DFT results

According to PBEsol, Co solute at the Σ5(210)[001] STGB in fcc Rh (0.81 nm² per solute atom) (remark: only its sign in r2SCAN was checked against measurements) has a ΔW_sep per solute atom (Rice-Wang), as-cleaved solute site, negative for embrittlement of 0.31 eV.